| crystal | case | method | remark | log10(k_rev/s⁻¹) at 300 °C, per site at unit coverages |
|---|---|---|---|---|
| reaction Si2H6* → 2 SiH3* on Ir(111) precovered with 2.5 Me-amd per nm² | 1.61 nm² cell, Me-amd: N,N'-dimethylacetamidinate | harmonic transition-state theory on r2SCAN+rVV10//rev-vdW-DF2 | the same calculation in rev-vdW-DF2 missed its lab check on clean surfaces' barriers; a bond is so stretched that an adsorbate may be little more than its pieces; the path may rise further; only an estimate, as no saddle converged | -27.8 |